formula & space group & method & remark & energy of mixing from HfZr2N3 and MoZr2N3 in the P21/m structure [meV/atom] \\
\hline
monoclinic HfMoZr4N6 & Pm & MACE-MPA-0 (machine-learned potential) & doubtful: the cell and its end members may not have kept one structure & -3.529 \\